Simulation summary

the gas-phase reaction SiMe3(OMe) + HF → SiMe2F(OMe) + CH4 / transition-state theory on ωB97M(2)//PBE0-D3(BJ) (remark: not checked against measurements; the barrier from the reactants' complex may be much higher) / log10(k′/s⁻¹), with k′ the pseudo-first-order rate constant at 100 Pa co-reactant and 200 °C -12.6 / log10(k′/s⁻¹), with k′ the pseudo-first-order rate constant at 100 Pa co-reactant and 300 °C -9.9 / log10(k′/s⁻¹), with k′ the pseudo-first-order rate constant at 100 Pa co-reactant and 400 °C -8.1
gas-phase reaction Nb(NtBu)(NEt2)3 + HF → Nb(NtBu)F(NEt2)2 + HNEt2 / transition-state theory on r2SCAN-D4//PBE0-D3(BJ) (remark: not checked against measurements; the reactants first form a complex; the barrier from the reactants' complex may be much higher) / log10(k′/s⁻¹), with k′ the pseudo-first-order rate constant at 100 Pa co-reactant and 300 °C 6.5 / log10(k′/s⁻¹), with k′ the pseudo-first-order rate constant at 100 Pa co-reactant and 400 °C 5.9
gas-phase reaction VCp2 + HF → VCpF + CpH / transition-state theory on r2SCAN-D4//PBE0-D3(BJ) (remark: not checked against measurements; the saddle lies below the separated products; the barrier from the reactants' complex may be much higher) / log10(k′/s⁻¹), with k′ the pseudo-first-order rate constant at 100 Pa co-reactant and 200 °C -0.6 / log10(k′/s⁻¹), with k′ the pseudo-first-order rate constant at 100 Pa co-reactant and 300 °C 0.3 / log10(k′/s⁻¹), with k′ the pseudo-first-order rate constant at 100 Pa co-reactant and 400 °C 0.9
gas-phase reaction Al(OEt)3 + NH3 → Al(NH2)(OEt)2 + EtOH / transition-state theory on r2SCAN-D4//PBE0-D3(BJ) (remark: not checked against measurements; the saddle lies below the separated products; the reactants first form a complex; the barrier from the reactants' complex may be much higher) / log10(k′/s⁻¹), with k′ the pseudo-first-order rate constant at 100 Pa co-reactant and 200 °C 3.8 / log10(k′/s⁻¹), with k′ the pseudo-first-order rate constant at 100 Pa co-reactant and 300 °C 4.7 / log10(k′/s⁻¹), with k′ the pseudo-first-order rate constant at 100 Pa co-reactant and 400 °C 5.3
the gas-phase reaction WF4 + H2 → WHF3 + HF / transition-state theory on ωB97M(2)//PBE0-D3(BJ) (remark: not checked against measurements; the products need a change of spin; oxidative addition wasn't searched) / log10(k′/s⁻¹), with k′ the pseudo-first-order rate constant at 100 Pa co-reactant and 200 °C -11.0 / log10(k′/s⁻¹), with k′ the pseudo-first-order rate constant at 100 Pa co-reactant and 300 °C -8.4 / log10(k′/s⁻¹), with k′ the pseudo-first-order rate constant at 100 Pa co-reactant and 400 °C -6.5
gas-phase reaction Mo(OiPr)6 + NH3 → Mo(NH2)(OiPr)5 + iPrOH / transition-state theory on ωB97M(2)//PBE0-D3(BJ) (remark: not checked against measurements; the barrier from the reactants' complex may be much higher) / log10(k′/s⁻¹), with k′ the pseudo-first-order rate constant at 100 Pa co-reactant and 200 °C -9.9 / log10(k′/s⁻¹), with k′ the pseudo-first-order rate constant at 100 Pa co-reactant and 300 °C -8.0 / log10(k′/s⁻¹), with k′ the pseudo-first-order rate constant at 100 Pa co-reactant and 400 °C -6.6
gas-phase reaction Mn(MeCp)(CO)3 + HF → MnF(CO)3 + MeCpH / transition-state theory on PBE0-D3(BJ) (remark: not checked against measurements; the saddle lies below the separated products; the barrier from the reactants' complex may be much higher) / log10(k′/s⁻¹), with k′ the pseudo-first-order rate constant at 100 Pa co-reactant and 200 °C -13.6 / log10(k′/s⁻¹), with k′ the pseudo-first-order rate constant at 100 Pa co-reactant and 300 °C -10.7 / log10(k′/s⁻¹), with k′ the pseudo-first-order rate constant at 100 Pa co-reactant and 400 °C -8.7
gas-phase reaction BCl3 + H2S → BCl2(SH) + HCl / transition-state theory on CCSD(T)//PBE0-D3(BJ) (remark: not checked against measurements; the barrier from the reactants' complex may be much higher) / log10(k′/s⁻¹), with k′ the pseudo-first-order rate constant at 100 Pa co-reactant and 200 °C -7.5 / log10(k′/s⁻¹), with k′ the pseudo-first-order rate constant at 100 Pa co-reactant and 300 °C -5.7 / log10(k′/s⁻¹), with k′ the pseudo-first-order rate constant at 100 Pa co-reactant and 400 °C -4.3
gas-phase reaction Sn(tBu)(NMe2)3 + NH3 → Sn(NH2)(NMe2)3 + isobutane / transition-state theory on r2SCAN-D4//PBE0-D3(BJ) (remark: not checked against measurements; the barrier from the reactants' complex may be much higher) / log10(k′/s⁻¹), with k′ the pseudo-first-order rate constant at 100 Pa co-reactant and 200 °C -16.4 / log10(k′/s⁻¹), with k′ the pseudo-first-order rate constant at 100 Pa co-reactant and 300 °C -13.1 / log10(k′/s⁻¹), with k′ the pseudo-first-order rate constant at 100 Pa co-reactant and 400 °C -10.8
gas-phase reaction Ga(NEt2)3 + H2S → Ga(NEt2)2(SH) + HNEt2 / transition-state theory on ωB97M(2)//PBE0-D3(BJ) (remark: not checked against measurements; the reactants first form a complex; the barrier from the reactants' complex may be much higher) / log10(k′/s⁻¹), with k′ the pseudo-first-order rate constant at 100 Pa co-reactant and 200 °C 1.6 / log10(k′/s⁻¹), with k′ the pseudo-first-order rate constant at 100 Pa co-reactant and 300 °C 1.6 / log10(k′/s⁻¹), with k′ the pseudo-first-order rate constant at 100 Pa co-reactant and 400 °C 1.6
gas-phase reaction SiH(NMe2)3 + HF → SiF(NMe2)3 + H2 / transition-state theory on CCSD(T)//PBE0-D3(BJ) (remark: not checked against measurements; the barrier from the reactants' complex may be much higher) / log10(k′/s⁻¹), with k′ the pseudo-first-order rate constant at 100 Pa co-reactant and 200 °C -10.5 / log10(k′/s⁻¹), with k′ the pseudo-first-order rate constant at 100 Pa co-reactant and 300 °C -8.2 / log10(k′/s⁻¹), with k′ the pseudo-first-order rate constant at 100 Pa co-reactant and 400 °C -6.6
gas-phase reaction GaBr3 + H2S → GaBr2(SH) + HBr / transition-state theory on ωB97M(2)//PBE0-D3(BJ) (remark: not checked against measurements; the saddle lies below the separated products; the barrier from the reactants' complex may be much higher) / log10(k′/s⁻¹), with k′ the pseudo-first-order rate constant at 100 Pa co-reactant and 200 °C -0.8 / log10(k′/s⁻¹), with k′ the pseudo-first-order rate constant at 100 Pa co-reactant and 300 °C -0.2 / log10(k′/s⁻¹), with k′ the pseudo-first-order rate constant at 100 Pa co-reactant and 400 °C 0.3
gas-phase reaction ZrCp(NMe2)3 + NH3 → Zr(NH2)(NMe2)3 + CpH / transition-state theory on ωB97M-V//PBE0-D3(BJ) (remark: not checked against measurements; the barrier from the reactants' complex may be much higher) / log10(k′/s⁻¹), with k′ the pseudo-first-order rate constant at 100 Pa co-reactant and 200 °C -12.3 / log10(k′/s⁻¹), with k′ the pseudo-first-order rate constant at 100 Pa co-reactant and 300 °C -9.8 / log10(k′/s⁻¹), with k′ the pseudo-first-order rate constant at 100 Pa co-reactant and 400 °C -7.9
gas-phase reaction Ru(dmap)3 + H2O → Ru(OH)(dmap)2 + Hdmap, dmap: 1-dimethylamino-2-propoxo / transition-state theory on r2SCAN-D4//PBE0-D3(BJ) (remark: not checked against measurements; the saddle lies below the separated products; the reactants first form a complex; the barrier from the reactants' complex may be much higher) / log10(k′/s⁻¹), with k′ the pseudo-first-order rate constant at 100 Pa co-reactant and 200 °C 5.2 / log10(k′/s⁻¹), with k′ the pseudo-first-order rate constant at 100 Pa co-reactant and 300 °C 4.7 / log10(k′/s⁻¹), with k′ the pseudo-first-order rate constant at 100 Pa co-reactant and 400 °C 4.3
gas-phase reaction Sb(SiMe3)3 + H2O → Sb(SiMe3)2(OH) + SiHMe3 / transition-state theory on ωB97M(2)//PBE0-D3(BJ) (remark: not checked against measurements; the barrier from the reactants' complex may be much higher) / log10(k′/s⁻¹), with k′ the pseudo-first-order rate constant at 100 Pa co-reactant and 200 °C -23.1 / log10(k′/s⁻¹), with k′ the pseudo-first-order rate constant at 100 Pa co-reactant and 300 °C -18.6 / log10(k′/s⁻¹), with k′ the pseudo-first-order rate constant at 100 Pa co-reactant and 400 °C -15.3
gas-phase reaction MoCl4 + SiH4 → MoHCl3 + SiH3Cl / transition-state theory on PBE0-D3(BJ) (remark: not checked against measurements; oxidative addition wasn't searched) / log10(k′/s⁻¹), with k′ the pseudo-first-order rate constant at 100 Pa co-reactant and 200 °C -6.4 / log10(k′/s⁻¹), with k′ the pseudo-first-order rate constant at 100 Pa co-reactant and 300 °C -4.6 / log10(k′/s⁻¹), with k′ the pseudo-first-order rate constant at 100 Pa co-reactant and 400 °C -3.4
the gas-phase reaction NbF5 + SiH4 → NbHF4 + SiH3F / transition-state theory on ωB97M-V//PBE0-D3(BJ) (remark: not checked against measurements) / log10(k′/s⁻¹), with k′ the pseudo-first-order rate constant at 100 Pa co-reactant and 200 °C -5.3 / log10(k′/s⁻¹), with k′ the pseudo-first-order rate constant at 100 Pa co-reactant and 300 °C -3.8 / log10(k′/s⁻¹), with k′ the pseudo-first-order rate constant at 100 Pa co-reactant and 400 °C -2.8
gas-phase reaction Bi(NEtMe)3 + H2O → Bi(NEtMe)2(OH) + HNEtMe / transition-state theory on ωB97M(2)//PBE0-D3(BJ) (remark: not checked against measurements; the barrier from the reactants' complex may be much higher) / log10(k′/s⁻¹), with k′ the pseudo-first-order rate constant at 100 Pa co-reactant and 200 °C 1.5 / log10(k′/s⁻¹), with k′ the pseudo-first-order rate constant at 100 Pa co-reactant and 300 °C 1.6 / log10(k′/s⁻¹), with k′ the pseudo-first-order rate constant at 100 Pa co-reactant and 400 °C 1.7
gas-phase reaction InMe3 + H2S → InMe2(SH) + CH4 / transition-state theory on CCSD(T)//PBE0-D3(BJ) (remark: not checked against measurements; the barrier from the reactants' complex may be much higher) / log10(k′/s⁻¹), with k′ the pseudo-first-order rate constant at 100 Pa co-reactant and 200 °C -2.5 / log10(k′/s⁻¹), with k′ the pseudo-first-order rate constant at 100 Pa co-reactant and 300 °C -1.6 / log10(k′/s⁻¹), with k′ the pseudo-first-order rate constant at 100 Pa co-reactant and 400 °C -0.9
gas-phase reaction Ta(NMe2)5 + H2O → Ta(NMe2)4(OH) + HNMe2 / transition-state theory on ωB97M(2)//PBE0-D3(BJ) (remark: not checked against measurements; the reactants first form a complex; the barrier from the reactants' complex may be much higher) / log10(k′/s⁻¹), with k′ the pseudo-first-order rate constant at 100 Pa co-reactant and 200 °C 3.1 / log10(k′/s⁻¹), with k′ the pseudo-first-order rate constant at 100 Pa co-reactant and 300 °C 2.8 / log10(k′/s⁻¹), with k′ the pseudo-first-order rate constant at 100 Pa co-reactant and 400 °C 2.7
gas-phase reaction Ir(Me-amd)(C2H4)2 + NH3 → Ir(NH2)(C2H4)2 + HMe-amd, Me-amd: N,N'-dimethylacetamidinato / transition-state theory on CCSD(T)//PBE0-D3(BJ) (remark: not checked against measurements; the saddle lies below the separated products; the reactants first form a complex; the barrier from the reactants' complex may be much higher) / log10(k′/s⁻¹), with k′ the pseudo-first-order rate constant at 100 Pa co-reactant and 200 °C -7.6 / log10(k′/s⁻¹), with k′ the pseudo-first-order rate constant at 100 Pa co-reactant and 300 °C -4.7 / log10(k′/s⁻¹), with k′ the pseudo-first-order rate constant at 100 Pa co-reactant and 400 °C -2.6
gas-phase reaction WEt6 + H2O → WEt5(OH) + C2H6 / transition-state theory on PBE0-D3(BJ) (remark: not checked against measurements; the barrier from the reactants' complex may be much higher) / log10(k′/s⁻¹), with k′ the pseudo-first-order rate constant at 100 Pa co-reactant and 200 °C -3.8 / log10(k′/s⁻¹), with k′ the pseudo-first-order rate constant at 100 Pa co-reactant and 300 °C -2.8 / log10(k′/s⁻¹), with k′ the pseudo-first-order rate constant at 100 Pa co-reactant and 400 °C -2.0
the gas-phase reaction Nb(OtBu)5 + H2O → Nb(OH)(OtBu)4 + tBuOH / transition-state theory on ωB97M-V//PBE0-D3(BJ) (remark: not checked against measurements; the saddle lies below the separated products; the reactants first form a complex; the barrier from the reactants' complex may be much higher) / log10(k′/s⁻¹), with k′ the pseudo-first-order rate constant at 100 Pa co-reactant and 200 °C 3.2 / log10(k′/s⁻¹), with k′ the pseudo-first-order rate constant at 100 Pa co-reactant and 300 °C 2.9 / log10(k′/s⁻¹), with k′ the pseudo-first-order rate constant at 100 Pa co-reactant and 400 °C 2.7
gas-phase reaction ZrCp2Cl2 + H2O → ZrCpCl2(OH) + CpH / transition-state theory on CCSD(T)//PBE0-D3(BJ) (remark: not checked against measurements; the barrier from the reactants' complex may be much higher) / log10(k′/s⁻¹), with k′ the pseudo-first-order rate constant at 100 Pa co-reactant and 200 °C -8.9 / log10(k′/s⁻¹), with k′ the pseudo-first-order rate constant at 100 Pa co-reactant and 300 °C -6.9 / log10(k′/s⁻¹), with k′ the pseudo-first-order rate constant at 100 Pa co-reactant and 400 °C -5.4
the gas-phase reaction POCl3 + NH3 → POCl2(NH2) + HCl / transition-state theory on CCSD(T)//PBE0-D3(BJ) (remark: not checked against measurements; the barrier from the reactants' complex may be much higher) / log10(k′/s⁻¹), with k′ the pseudo-first-order rate constant at 100 Pa co-reactant and 200 °C -9.3 / log10(k′/s⁻¹), with k′ the pseudo-first-order rate constant at 100 Pa co-reactant and 300 °C -7.2 / log10(k′/s⁻¹), with k′ the pseudo-first-order rate constant at 100 Pa co-reactant and 400 °C -5.7
the gas-phase reaction AlEt3 + H2S → AlEt2(SH) + C2H6 / transition-state theory on r2SCAN-D4//PBE0-D3(BJ) (remark: not checked against measurements; the barrier from the reactants' complex may be much higher) / log10(k′/s⁻¹), with k′ the pseudo-first-order rate constant at 100 Pa co-reactant and 200 °C 3.2 / log10(k′/s⁻¹), with k′ the pseudo-first-order rate constant at 100 Pa co-reactant and 300 °C 3.0 / log10(k′/s⁻¹), with k′ the pseudo-first-order rate constant at 100 Pa co-reactant and 400 °C 2.9
the gas-phase reaction Se(NEtMe)2 + H2O → Se(NEtMe)(OH) + HNEtMe / transition-state theory on ωB97M(2)//PBE0-D3(BJ) (remark: not checked against measurements; the barrier from the reactants' complex may be much higher) / log10(k′/s⁻¹), with k′ the pseudo-first-order rate constant at 100 Pa co-reactant and 200 °C -11.8 / log10(k′/s⁻¹), with k′ the pseudo-first-order rate constant at 100 Pa co-reactant and 300 °C -9.4 / log10(k′/s⁻¹), with k′ the pseudo-first-order rate constant at 100 Pa co-reactant and 400 °C -7.7
the gas-phase reaction Co(EtCp)2 + HF → Co(EtCp)F + EtCpH / transition-state theory on r2SCAN-D4//PBE0-D3(BJ) (remark: not checked against measurements; the saddle lies below the separated products; a ground state's spin is unsure; the products need a change of spin; the barrier from the reactants' complex may be much higher) / log10(k′/s⁻¹), with k′ the pseudo-first-order rate constant at 100 Pa co-reactant and 200 °C -4.2 / log10(k′/s⁻¹), with k′ the pseudo-first-order rate constant at 100 Pa co-reactant and 300 °C -3.0 / log10(k′/s⁻¹), with k′ the pseudo-first-order rate constant at 100 Pa co-reactant and 400 °C -2.1
the gas-phase reaction Zn(NMe2)2 + NH3 → Zn(NH2)(NMe2) + HNMe2 / transition-state theory on ωB97M(2)//PBE0-D3(BJ) (remark: not checked against measurements; the barrier from the reactants' complex may be much higher) / log10(k′/s⁻¹), with k′ the pseudo-first-order rate constant at 100 Pa co-reactant and 200 °C 1.7 / log10(k′/s⁻¹), with k′ the pseudo-first-order rate constant at 100 Pa co-reactant and 300 °C 1.9 / log10(k′/s⁻¹), with k′ the pseudo-first-order rate constant at 100 Pa co-reactant and 400 °C 2.1
gas-phase reaction Zn(NMe2)2 + H2O → Zn(NMe2)(OH) + HNMe2 / transition-state theory on ωB97M-V//PBE0-D3(BJ) (remark: not checked against measurements; the reactants first form a complex; the barrier from the reactants' complex may be much higher) / log10(k′/s⁻¹), with k′ the pseudo-first-order rate constant at 100 Pa co-reactant and 200 °C 5.3 / log10(k′/s⁻¹), with k′ the pseudo-first-order rate constant at 100 Pa co-reactant and 300 °C 4.9 / log10(k′/s⁻¹), with k′ the pseudo-first-order rate constant at 100 Pa co-reactant and 400 °C 4.6
gas-phase reaction SiH3(NSi2H6) + HF → SiH3F + disilazane, NSi2H6: disilylamido / transition-state theory on CCSD(T)//PBE0-D3(BJ) (remark: not checked against measurements; the barrier from the reactants' complex may be much higher) / log10(k′/s⁻¹), with k′ the pseudo-first-order rate constant at 100 Pa co-reactant and 200 °C -4.9 / log10(k′/s⁻¹), with k′ the pseudo-first-order rate constant at 100 Pa co-reactant and 300 °C -3.5 / log10(k′/s⁻¹), with k′ the pseudo-first-order rate constant at 100 Pa co-reactant and 400 °C -2.5
gas-phase reaction Rh(thd)(CO)2 + H2 → RhH(CO)2 + Hthd, thd: 2,2,6,6-tetramethyl-3,5-heptanedionato / transition-state theory on ωB97M-V (remark: not checked against measurements; the saddle lies below the separated products; oxidative addition wasn't searched) / log10(k′/s⁻¹), with k′ the pseudo-first-order rate constant at 100 Pa co-reactant and 200 °C -8.6 / log10(k′/s⁻¹), with k′ the pseudo-first-order rate constant at 100 Pa co-reactant and 300 °C -6.3 / log10(k′/s⁻¹), with k′ the pseudo-first-order rate constant at 100 Pa co-reactant and 400 °C -4.7